First-principles data

Within PBEsol on HSE06 geometries, the Fe_Al defect in w-aluminium nitride (charge +1, spin 2, about C3v symmetry, nucleus: Al with 4 N at 1.89 to 1.90 Å, 4.36 Å from the atom with the most spin, mean of 3 alike) (remark: the isotropic part lacks core polarization) is found to have a ²⁷Al isotropic hyperfine coupling constant of 0.08 MHz and an axial part b of the aluminum-27 hyperfine interaction (A∥ = A_iso + 2b) of 0.24 MHz.

The Au_Al defect in alpha-aluminium oxide (R3̄c, #167) (charge 0, spin 1, about C3 symmetry, nucleus: Al with 6 O at 1.82 to 1.99 Å, 3.25 Å from the atom with the most spin, mean of 3 alike) was studied in DD-PBE0 on HSE06 geometries (remark: the isotropic part lacks core polarization), where its ²⁷Al isotropic hyperfine coupling constant equals -2.51 MHz and its axial part b of the aluminum-27 hyperfine interaction (A∥ = A_iso + 2b) equals 0.38 MHz.